Computed values

Calculations on CaSr2Te3 [P-3m1, No. 164] with OFR2 yield a formation energy of -1.84 eV per atom.

Calculations on CdBeGeS4 [I-4, No. 82] with r²SCAN yield a mean electron effective mass of 0.25 electron masses.

Calculations on BeCd2O3 [Imm2] (-0.8% biaxial strain in the (001) plane) with PBEsol yield an energy relative to the unstrained cell of 0.546 meV/atom and a mean in-plane stress, positive in tension of -0.903 GPa.

With MACE-MPA-0 (machine-learned potential), we obtain for Ge3Si2 [I41/amd, No. 141] (remark: without LO-TO splitting) a highest zone-center phonon frequency of 412 cm⁻¹.